Simulation summary

## As2Pd8Pt (C2/m)
r2SCAN results
real part of the dielectric function at 633 nm: -7.7
ε_2 at 633 nm: 20

## Au2Bi4Pt (Cmmm)
r²SCAN+rVV10 results
real part of the dielectric function at 633 nm: -3.1
ε_2 at 633 nm: 17

## CuMg3Pt2 (Cmmm)
r2SCAN results
real part of the dielectric function at 633 nm: -14
ε_2 at 633 nm: 12

## MnNbNi6 (P4/mmm)
r2SCAN results
real part of the dielectric function at 633 nm: 1.3
ε_2 at 633 nm: 35

## Ge2Nb2Ni (C2/m)
r2SCAN results
real part of the dielectric function at 633 nm: 5.8
ε_2 at 633 nm: 24

## LaPtCu2Ga2 (Cmmm)
r2SCAN results
real part of the dielectric function at 633 nm: -5.6
ε_2 at 633 nm: 15

## Li4TaO5 (I4/m)
r2SCAN results
real part of the dielectric function at 633 nm: 1.3
ε_2 at 633 nm: 0.67

## AsP2Se3Y6 (C2/m)
r2SCAN results
real part of the dielectric function at 633 nm: 2.2
ε_2 at 633 nm: 1.5

## P4RhSi4 (P1)
r2SCAN results
real part of the dielectric function at 633 nm: 8.9
ε_2 at 633 nm: 2.4

## AuBaCaTe3 (Cmcm)
r²SCAN+rVV10 results
real part of the dielectric function at 633 nm: 4.5
ε_2 at 633 nm: 0.98

## Ge3PTe4Y8 (R-3m)
r²SCAN+rVV10 results
real part of the dielectric function at 633 nm: 7.5
ε_2 at 633 nm: 11

## SrScZn4 (P6/mmm)
r2SCAN results
real part of the dielectric function at 633 nm: -4.6
ε_2 at 633 nm: 15

## Y2Ni4InGe3 (P-4m2)
r2SCAN results
real part of the dielectric function at 633 nm: -2.9
ε_2 at 633 nm: 14

## Hf3P2Ru3Si (P-62m)
r2SCAN results
real part of the dielectric function at 633 nm: 17
ε_2 at 633 nm: 19

## AlCu2LaMg (I-4m2)
r2SCAN results
real part of the dielectric function at 633 nm: -7.0
ε_2 at 633 nm: 17

## Au4MoPd5 (P4/mmm)
r2SCAN results
real part of the dielectric function at 633 nm: -9.8
ε_2 at 633 nm: 20